LAK on r2SCAN geometries run on rhombohedral InGaZnO4 (R3m) with Mn substituting for 11.1% of the In (1.4×10²¹ dopants per cm³), crystal with separate Ga and Zn layers, neutral dopants in a periodic supercell, undoped r2SCAN lattice parameters, without SOC (remark: not checked against measurements) finished: mean energy of the majority-spin Mn d level in the conduction band above the valence band edge = 2.20 eV, lower edge of the majority-spin Mn d band in the conduction band relative to the VBM = 2.18 eV, majority-spin Mn d band top in the conduction band, referenced to the valence band maximum = 2.24 eV, occupation of the majority-spin Mn d level in the conduction band = 0.0 %, percentage of the majority-spin Mn d level in the conduction band residing on Mn = 63 %